Computed values

Ni2AlSi (space group Fm-3m) by SevenNet-l3i5 (machine-learned potential) → B0 204 GPa
AgGeSiAsP₂ (space group P1, #1) by DFT (PBEsol) → B0 77 GPa
Mo₂IrSi₃ (space group P4/mmm, #123) by DFT (PBEsol) → B0 244 GPa
Sr₄AsBiO (space group I4mm, #107) by PET-MAD-S 1.6 (machine-learned potential) → B0 39 GPa
CeTaSbO (space group P4/nmm) by DFT (PBEsol) → B0 106 GPa
MoTiCN (space group P2/m, #10) by DFT (PBEsol) → B0 325 GPa
YAgPb2S4 (space group P2/m) by PET-OMat-S (machine-learned potential) → B0 58 GPa
Ta₂WIr (space group Fm-3m, #225) by SevenNet-l3i5 (machine-learned potential) → B0 270 GPa
La3Sn (space group I4/mmm) by DFT (PBEsol) → B0 47 GPa
AgCu5 (space group P4/mmm) by PET-OMAD-S (machine-learned potential) → B0 145 GPa
HfGaAl₂ (space group P4/mmm, #123) by SG4 → B0 109 GPa
Rb₂KTlI₄ (space group P2/m, #10) by DFT (PBEsol) → B0 13 GPa